Calculated properties

marcasite iridium dinitride
functional: optB88-vdW
lowest optical phonon at the zone centre (negative if imaginary): 168.9 cm⁻¹